First-principles data

Task: estimate the r²SCAN+rVV10 result for RuO<sub>4</sub> adsorbed on 4H-SiC(0001) with monolayer OH termination of the top Si atoms (coverage 1.02 per nm², intact) (remark: the gap nearly closes, so it's sensitive to the cell and method; an idealized termination).
Answer: shortest hydrogen bond (O-H···O, from the surface's H to the acceptor) 2.11 Å and largest change in Ru-O bond length on adsorption 0.004 Å

Task: estimate the HSE06 on r²SCAN geometries result for an O atom (bonded to 3 In and 1 Zn; 3.17 Å from the defect) at interstitial H (charge -1; as a hydroxyl; nearest metals Zn at 2.5 Å, In at 2.7 Å, In at 2.8 Å, Ga at 2.9 Å and Zn at 2.9 Å) in amorphous In-Ga-Zn oxide (In:Ga:Zn = 2:2:1) (remark: such values missed their lab check; a learned potential made the glass; it may ionize in a larger cell; metals trap two of the electrons, and in HSE06 such forms are almost never as stable as charge +1; includes a lasting rearrangement of the glass).
Answer: quadrupole coupling C_Q of ¹⁷O 2.73 MHz

Q: What does r²SCAN give for an O atom (bonded to 1 In and 2 Ga; 2.94 Å from the defect) at an O vacancy holding one H (charge +1; as H on metal; the missing O was bonded to 1 Ga and 3 Zn; nearest metals Ga at 1.8 Å, Zn at 2.1 Å, Zn at 2.3 Å, Zn at 2.8 Å and Zn at 2.9 Å) in amorphous InGaZnO<sub>4</sub> quenched at 270 K/ps (remark: not checked against measurements; a learned potential made the glass; without the cell's charged background, about 0.2 eV higher per unit of positive charge; with the core hole its sign may differ)?
A: The initial-state O 1s binding-energy shift (relative to its element's mean in the defect-free film) is 0.01 eV and the initial-state O 1s binding-energy shift (relative to the same atom without the defect) is 0.04 eV.

Q: What does B3LYP-D4/C-PCM with 12 explicit outer waters give for [Ga(S<sub>2</sub>O<sub>3</sub>)(H<sub>2</sub>O)<sub>5</sub>]⁺ dissolved in water (octahedral, singlet, ligand bound by 1 S; ligand, in any protonation state: thiosulfate)?
A: The mean bond length from Ga to the ligand's S is 2.374 Å, the mean bond length from Ga to water is 2.038 Å, the number of hydrogen bonds donated to the outer waters is 8 and the number of hydrogen bonds accepted from the outer waters is 5.

Task: estimate the optB88-vdW//r²SCAN+rVV10 result for the reaction N-H* + RuO4 → N-RuO3(OH)* on (0001) face of beta-Si<sub>3</sub>N<sub>4</sub> carrying 6.0 silicon-hydrogen bonds and 6.0 NH groups per square nanometre (1.50 nm² cell) (remark: not checked against measurements).
Answer: reaction energy (from the separated reactants to the adsorbed products) 0.76 eV

Task: estimate the r²SCAN+rVV10 result for one CO2 molecule in a-SiO<sub>2</sub> (1 OH per 6 Si, Si<sub>36</sub>O<sub>75</sub>H<sub>6</sub> supercell) (at one cell's bottleneck, centred 2.14 Å from the nearest atom of the undisturbed glass, closest contact O to H 1.83 Å, at the transition state) (remark: the glass is a bond-switching model; a lower path may be missing).
Answer: Bader charge of the molecule -0.02 e, longest bond length in the molecule 1.174 Å, largest displacement of an atom of the glass 0.89 Å, strain energy of the glass 0.39 eV and strain energy that stays once the gas is removed 0.04 eV

Q: What does ωB97M-V/SMD//B3LYP-D4 with no outer waters give for [PtCl3(OH)(H2O)2] in aqueous solution (octahedral, singlet)?
A: The HOMO energy is -10.370 eV, the LUMO energy (may be a diffuse state) is -1.509 eV, the continuum solvation energy is -120.3 kJ/mol and the dipole moment is 9.29 D.

Task: estimate the r²SCAN+rVV10 result for one CH4 molecule in hydrogenated amorphous silicon, with 10% H (modelled as H12Si108) (at one cell's bottleneck, in a ring of 11 Si atoms, centred 2.05 Å from the nearest atom of the undisturbed glass, closest contact H to Si 1.78 Å) (remark: a learned potential made the glass; bonds of the glass change; a lower path may be missing).
Answer: length of the hop over the barrier 1.8 Å, largest net move of an atom of the glass in the hop over the barrier 1.5 Å, barrier of that single hop from its shallower side (at coarser settings) 0.27 eV and barrier of that single hop from its deeper side (at coarser settings) 1.75 eV

Task: estimate the r²SCAN-D4//ωB97X-D3(BJ) result for the F-loss channel forming RuH⁻ in DEA to gaseous RuHF (remark: not checked against measurements; a ground state's spin is unsure).
Answer: thermochemical threshold energy at 0 K 3.83 eV

Q: What does DLPNO-CCSD(T)/CBS//B3LYP-D4 plus ωB97M-V/SMD solvation give for the wet-etch step in which aqueous OH⁻ breaks the Si-Sn bond of the SiGeSn cluster model SiH<sub>2</sub>(OH)-SnH<sub>3</sub> (3 further explicit waters, etchant at 1 mol/L, associative path) (remark: this method missed its lab check)?
A: The Gibbs energy of the product complex relative to the separated reactants (25 °C) is -84.0 kJ/mol.

Task: estimate the r²SCAN result for an In atom (bonded to 6 O; 3.81 Å from the defect) at interstitial H (charge -1; as H on metal; nearest metals In at 2.0 Å, In at 2.0 Å, Zn at 2.4 Å, Zn at 2.8 Å and In at 3.6 Å) in amorphous indium gallium zinc oxide with an atomic ratio of In:Ga:Zn = 5:1:3 (remark: such values missed their lab check, which had only other elements; a learned potential made the glass; usually not the lowest form at this charge).
Answer: quadrupole coupling C_Q of ¹¹⁵In -133 MHz and field-gradient asymmetry η 0.56

Task: estimate the PBE0-D3(BJ)//ωB97X-D3(BJ) result for gaseous OsCp (name: (cyclopentadienyl)osmium) (remark: not checked against measurements; a structure keeps a stray imaginary mode).
Answer: adiabatic ionization energy 6.13 eV and vertical electron affinity 0.69 eV

Task: estimate the transition-state theory on r²SCAN+rVV10 result for the reaction O-Mo(NtBu)2(NMe2)* + H2O → O-Mo(NtBu)(NHtBu)(NMe2)(OH)* (addition across a double bond; following O-H* + Mo(NtBu)2(NMe2)2 → O-Mo(NtBu)2(NMe2)* + HNMe2; the grafted Mo is bonded to one O of the surface) on low-cristobalite SiO<sub>2</sub>(101) with 4.9 single silanol groups per square nanometre (1.63 nm² cell) (remark: not checked against measurements).
Answer: log10 of the rate of crossing the barrier in s⁻¹ (from the gas at 1 Torr, per free site, 100 °C) -6.4, log10 of the rate of crossing the barrier in s⁻¹ (from the gas at 1 Torr, per free site, 200 °C) -4.6, log10 of the rate of crossing the barrier in s⁻¹ (from the gas at 1 Torr, per free site, 300 °C) -3.4, log10 of the rate of crossing the barrier in s⁻¹ (from the gas at 1 Torr, per free site, 400 °C) -2.6, log10 of the rate constant of crossing the barrier in s⁻¹ (from the adsorbed state, 100 °C) 0.2 and log10 of the rate constant of crossing the barrier in s⁻¹ (from the adsorbed state, 200 °C) 2.5

Q: What does ωB97M-V//ωB97X-D3(BJ) give for the gas-phase ion-pair formation e⁻ + Mo(PhEt)2 → Mo(PhEt)⁻ + PhEt⁺ + e⁻ (PhEt: ethylbenzene) (remark: not checked against measurements)?
A: The thermochemical threshold energy at 0 K is 11.71 eV.

Task: estimate the ωB97M-V//PBE0-D3(BJ) result for the gas-phase reaction InCl2(NEtMe) → InCl(NEtMe) + Cl (remark: not checked against measurements).
Answer: bond dissociation enthalpy at 298 K 368.9 kJ/mol, Gibbs energy of reaction at 298 K and 1 bar 322 kJ/mol, Gibbs energy of reaction at 500 K and 1 bar 290 kJ/mol and Gibbs energy of reaction at 700 K and 1 bar 258 kJ/mol

Task: estimate the HSE06 on r²SCAN geometries result for a Zn atom (bonded to 4 O at 1.93 to 2.07 Å) in amorphous indium gallium zinc oxide with an atomic ratio of In:Ga:Zn = 1:3:6 (defect-free, quenched sample 4) (remark: such values missed their lab check; a learned potential made the glass).
Answer: quadrupole coupling C_Q of ⁶⁷Zn 16.4 MHz